formula  case  method  remark  result
low-density amorphous structure of InGaZnO4 at 4.75 grams per cubic centimetre  hydroxyl's O at interstitial H (charge +1)  r2SCAN with half a core hole  such values missed their lab check; a learned potential made the glass; some sites aren't minima in HSE06; some sites include a lasting rearrangement of the glass  onset of the O K-edge absorption (where the cross-section reaches 0.25 Mb, with 1 eV broadening, calibrated to ZnO's measured peak, mean over the 3 sites where it's bonded to 2 In and 1 Ga) 533.69 eV; onset of the O K-edge absorption (where the cross-section reaches 0.25 Mb, with 1 eV broadening, calibrated to ZnO's measured peak, mean over the 3 sites where it's bonded to 3 In) 533.33 eV; onset of the O K-edge absorption (where the cross-section reaches 0.25 Mb, with 1 eV broadening, calibrated to ZnO's measured peak, mean over the 3 sites where it's bonded to 1 In and 1 Ga) 534.11 eV; onset of the O K-edge absorption (where the cross-section reaches 0.25 Mb, with 1 eV broadening, calibrated to ZnO's measured peak, mean over the 4 sites where it's bonded to 1 In, 1 Ga and 1 Zn) 533.82 eV; onset of the O K-edge absorption (where the cross-section reaches 0.25 Mb, with 1 eV broadening, calibrated to ZnO's measured peak, mean over the 7 sites where it's bonded to 1 In and 2 Zn) 533.51 eV
amorphous Ga-Zn mixed oxide with a molar Ga-to-Zn ratio of 2:1  O atom (neighbours Ga at 1.83 Å (which has 4 O), Ga at 1.84 Å (4 O), Zn at 1.94 Å (4 O); 2.25 Å from the defect) at an O vacancy (charge 0; the missing O was bonded to 2 Ga and 1 Zn; nearest metals Ga at 1.4 Å, Ga at 1.7 Å, Zn at 2.3 Å, Ga at 3.1 Å and Ga at 3.1 Å), broadening = 1 eV, energy calibrated to expt. ZnO peak  r2SCAN with half a core hole  such values missed their lab check; a learned potential made the glass  onset of the O K-edge absorption (where the cross-section reaches 0.25 Mb) 532.74 eV; centroid of the O K-edge absorption (over 528 to 548 eV) 539.36 eV; peak energy of the O K-edge absorption (1st of 2 peaks) 537.2 eV; peak energy of the O K-edge absorption (2nd of 2 peaks) 545.7 eV
non-crystalline In–Ga–Zn oxide with [In]:[Ga]:[Zn] = 2:3:1  O atom (neighbours Ga at 1.76 Å (which has 3 O), In at 2.06 Å (6 O), Zn at 2.17 Å (5 O); 3.11 Å from the defect) at an O vacancy (charge +2; the missing O was bonded to 2 In and 2 Ga; nearest metals Ga at 2.4 Å, In at 2.5 Å, Ga at 2.6 Å, In at 2.9 Å and In at 3.6 Å), broadening = 1 eV, energy calibrated to expt. ZnO peak  LAK with a full core hole on r2SCAN geometries  such values missed their lab check; a learned potential made the glass  onset of the O K-edge absorption (where the cross-section reaches 0.25 Mb) 530.18 eV; centroid of the O K-edge absorption (over 528 to 548 eV) 538.56 eV; peak energy of the O K-edge absorption (1st of 5 peaks) 530.6 eV; peak energy of the O K-edge absorption (2nd of 5 peaks) 534.2 eV; peak energy of the O K-edge absorption (3rd of 5 peaks) 535.8 eV; peak energy of the O K-edge absorption (4th of 5 peaks) 537.7 eV